DFT results

- orthorhombic Pd$_{3}$CuZn(001) surface in Cmcm, t$_{film}$ = 8.1 Å: WC density of states N(E) averaged over approximately E$_{F}$ ± 0.2 eV 0.497 states/eV per atom
- ZrAuAl$_{2}$, slab cut parallel to the (001) plane, thickness ≈ 13 Å, indices referred to the ordered cell, Sn substituted for the outermost Al: TM density of states N(E) averaged over approximately E$_{F}$ ± 0.2 eV 0.554 states/eV per atom